crystal & space group & system & method & result \\
\hline
Pt₅Ni₄Ag & P4/mmm, #123 & - & PBEsol+DMFT & largest lasting moment of a d shell in the paramagnet 0.345 μB; largest instantaneous moment of a d shell 1.067 μB; mass enhancement of the quasiparticles 1.560 \\
Ti₂FeAuCo₂Al₂ & P-4m2, #115 & -1.5% (001) biaxial strain & PBEsol+DMFT & largest lasting moment of a d shell in the paramagnet 0.595 μB; largest instantaneous moment of a d shell 1.668 μB; mass enhancement of the quasiparticles 1.673 \\
InPt5Pd2 & I4/mmm & - & PBEsol+DMFT & largest lasting moment of a d shell in the paramagnet 0.053 μB; largest instantaneous moment of a d shell 0.749 μB; mass enhancement of the quasiparticles 1.026 \\
MnFe₃N₄ & Pmm2, #25 & - & PBEsol+DMFT & largest lasting moment of a d shell in the paramagnet 1.074 μB; largest instantaneous moment of a d shell 2.198 μB; mass enhancement of the quasiparticles 1.823 \\
Sr₂Cu₂Cr₂TeS₅ & Pm, #6 & - & PBEsol+DMFT & largest lasting moment of a d shell in the paramagnet 3.209 μB; largest instantaneous moment of a d shell 3.402 μB \\
H2V2O5 & C2/m & +2.4% biaxial strain in the (001) plane & PBEsol+DMFT & largest lasting moment of a d shell in the paramagnet 0.952 μB; largest instantaneous moment of a d shell 1.562 μB; mass enhancement of the quasiparticles 5.582 \\
MnFe₂MgN & P4/mmm, #123 & - & PBEsol+DMFT & largest lasting moment of a d shell in the paramagnet 2.014 μB; largest instantaneous moment of a d shell 2.641 μB \\
Nb₂Mo₅ & I4/mmm, #139 & - & PBEsol+DMFT & largest lasting moment of a d shell in the paramagnet 0.049 μB; largest instantaneous moment of a d shell 1.754 μB; mass enhancement of the quasiparticles 1.095 \\